Simulation summary

a-In–Ga–Zn–O with cation ratio In:Ga:Zn = 3:1:1, H atom (of a hydroxyl; nearest O at 0.977 and 2.07 Å; its O has Zn at 2.11 Å (which has 4 O), In at 2.26 Å (6 O), In at 2.28 Å (5 O)) at interstitial H (charge +1; as a hydroxyl; nearest metals In at 2.6 Å, In at 2.7 Å, Zn at 2.9 Å, In at 2.9 Å and In at 3.1 Å) | LAK on r2SCAN geometries (remark: such values missed their lab check, which had only other elements; a learned potential made the glass) | quadrupolar coupling C_Q(²H): 0.261 MHz | EFG tensor asymmetry: 0.07
indium gallium oxide (amorphous, 1 In per 1 Ga), H atom (of a hydroxyl; nearest O at 0.980 and 1.80 Å; its O has Ga at 1.89 Å (which has 3 O), In at 2.16 Å (7 O)) at an O vacancy holding two H (charge +2; as one H on metal and a hydroxyl; the missing O was bonded to 1 In and 2 Ga; nearest metals Ga at 1.6 Å, In at 2.1 Å, Ga at 2.7 Å, Ga at 3.0 Å and In at 3.2 Å) | r2SCAN meta-GGA (remark: such values missed their lab check, which had only other elements; a learned potential made the glass) | quadrupolar coupling C_Q(²H): 0.249 MHz | EFG tensor asymmetry: 0.06
amorphous In-Ga-Zn oxide (In:Ga:Zn = 2:1:1), H atom (of a hydroxyl; nearest O at 0.979 and 1.69 Å; its O has Zn at 1.91 Å (which has 4 O), Zn at 2.00 Å (3 O)) at interstitial H (charge -1; as a hydroxyl; nearest metals Zn at 2.5 Å, Zn at 2.6 Å, In at 2.6 Å, In at 2.8 Å and Ga at 2.8 Å) | LAK on r2SCAN geometries (remark: such values missed their lab check, which had only other elements; a learned potential made the glass; metals trap two of the electrons, and in HSE06 such forms are almost never as stable as charge +1; includes a lasting rearrangement of the glass) | quadrupolar coupling C_Q(²H): 0.236 MHz | EFG tensor asymmetry: 0.08
amorphous InGaZnO4 of low density (4.75 g/cm³), H atom (of a hydroxyl; nearest O at 1.006 and 1.58 Å; its O has Ga at 1.82 Å (which has 4 O), In at 2.24 Å (6 O)) at interstitial H (charge -1; as a hydroxyl; nearest metals Ga at 2.4 Å, In at 2.5 Å, In at 2.6 Å, In at 2.8 Å and Ga at 3.0 Å) | LAK on r2SCAN geometries (remark: such values missed their lab check, which had only other elements; a learned potential made the glass; it may ionize in a larger cell; metals trap two of the electrons, and in HSE06 such forms are almost never as stable as charge +1) | quadrupolar coupling C_Q(²H): 0.167 MHz | EFG tensor asymmetry: 0.06
a-In–Ga–Zn–O with cation ratio In:Ga:Zn = 5:1:3, H atom (neighbours In at 1.84 Å (which has 4 O), In at 1.98 Å (5 O); nearest O at 2.58 and 2.65 Å) at an O vacancy holding one H (charge +1; as H on metal; the missing O was bonded to 2 In, 1 Ga and 1 Zn; nearest metals In at 2.0 Å, In at 2.2 Å, Zn at 2.5 Å, Ga at 2.8 Å and Zn at 3.6 Å) | LAK on r2SCAN geometries (remark: such values missed their lab check, which had only other elements; a learned potential made the glass; the structure isn't a minimum in HSE06) | quadrupolar coupling C_Q(²H): 0.068 MHz | EFG tensor asymmetry: 0.07
a-In–Ga–Zn–O with cation ratio In:Ga:Zn = 5:1:6, H atom (neighbours In at 1.71 Å (which has 3 O), In at 2.25 Å (5 O), In at 2.45 Å (5 O); nearest O at 2.37 and 2.60 Å) at an O vacancy holding one H (charge +1; as H on metal; the missing O was bonded to 4 In; nearest metals In at 1.9 Å, In at 2.3 Å, In at 2.3 Å, In at 2.4 Å and In at 3.8 Å) | r2SCAN meta-GGA (remark: such values missed their lab check, which had only other elements; a learned potential made the glass) | quadrupolar coupling C_Q(²H): 0.064 MHz | EFG tensor asymmetry: 0.16
a-In–Ga–Zn–O with cation ratio In:Ga:Zn = 1:3:2, H atom (neighbours Ga at 1.57 Å (which has 3 O), Zn at 1.82 Å (4 O); nearest O at 2.43 and 2.71 Å) at an O vacancy holding two H (charge +2; as one H on metal and a hydroxyl; the missing O was bonded to 2 Ga and 1 Zn; nearest metals Ga at 1.7 Å, Zn at 1.9 Å, Ga at 2.5 Å, Ga at 3.1 Å and In at 3.5 Å) | LAK on r2SCAN geometries (remark: such values missed their lab check, which had only other elements; a learned potential made the glass) | quadrupolar coupling C_Q(²H): 0.108 MHz | EFG tensor asymmetry: 0.04
a-In–Ga–Zn–O with cation ratio In:Ga:Zn = 4:2:3, H atom (neighbours In at 1.87 Å (which has 5 O), In at 1.91 Å (5 O); nearest O at 2.65 and 2.77 Å) at interstitial H (charge -1; as H on metal; nearest metals In at 1.9 Å, In at 1.9 Å, Zn at 3.5 Å, Zn at 3.5 Å and In at 3.6 Å) | HSE06 on r2SCAN geometries (remark: such values missed their lab check, which had only other elements; a learned potential made the glass; usually not the lowest form at this charge; includes a lasting rearrangement of the glass) | quadrupolar coupling C_Q(²H): 0.071 MHz | EFG tensor asymmetry: 0.13
indium gallium oxide (amorphous, 1 In per 5 Ga), H atom (of a hydroxyl; nearest O at 1.019 and 1.52 Å; its O has Ga at 1.85 Å (which has 4 O), Ga at 1.97 Å (5 O)) at interstitial H (charge -1; as a hydroxyl; nearest metals Ga at 2.5 Å, Ga at 2.5 Å, Ga at 2.7 Å, Ga at 3.0 Å and Ga at 3.1 Å) | HSE06 on r2SCAN geometries (remark: such values missed their lab check, which had only other elements; a learned potential made the glass; metals trap two of the electrons, and in HSE06 such forms are almost never as stable as charge +1; includes a lasting rearrangement of the glass) | quadrupolar coupling C_Q(²H): 0.153 MHz | EFG tensor asymmetry: 0.16
amorphous Ga-Zn oxide (Ga:Zn = 1:5), H atom (neighbours Ga at 1.62 Å (which has 3 O), Zn at 1.79 Å (3 O); nearest O at 2.75 and 2.77 Å; H at 1.86 Å) at an O vacancy holding two H (charge +2; as one H on metal and a hydroxyl; the missing O was bonded to 2 Ga and 1 Zn; nearest metals Ga at 1.4 Å, Zn at 1.9 Å, Ga at 2.3 Å, Zn at 3.6 Å and Zn at 3.6 Å) | HSE06 on r2SCAN geometries (remark: such values missed their lab check, which had only other elements; a learned potential made the glass; includes a lasting rearrangement of the glass) | quadrupolar coupling C_Q(²H): 0.074 MHz | EFG tensor asymmetry: 0.35
a-In–Ga–Zn–O with cation ratio In:Ga:Zn = 3:2:1, H atom (neighbours In at 1.86 Å (which has 5 O), In at 2.27 Å (5 O); nearest O at 2.73 and 2.73 Å) at an O vacancy holding one H (charge +1; as H on metal; the missing O was bonded to 3 In and 1 Ga; nearest metals Ga at 2.1 Å, In at 2.2 Å, In at 2.3 Å, In at 2.6 Å and Zn at 3.6 Å) | HSE06 on r2SCAN geometries (remark: such values missed their lab check, which had only other elements; a learned potential made the glass) | quadrupolar coupling C_Q(²H): 0.035 MHz | EFG tensor asymmetry: 0.26
a-In–Ga–Zn–O with cation ratio In:Ga:Zn = 2:1:3, H atom (neighbours Zn at 1.59 Å (which has 3 O), Zn at 1.84 Å (4 O); nearest O at 2.75 and 2.89 Å) at an O vacancy holding one H (charge +1; as H on metal; the missing O was bonded to 1 In and 2 Zn; nearest metals Zn at 2.0 Å, Zn at 2.2 Å, In at 2.5 Å, Zn at 3.0 Å and In at 3.1 Å) | r2SCAN meta-GGA (remark: such values missed their lab check, which had only other elements; a learned potential made the glass) | quadrupolar coupling C_Q(²H): 0.060 MHz | EFG tensor asymmetry: 0.40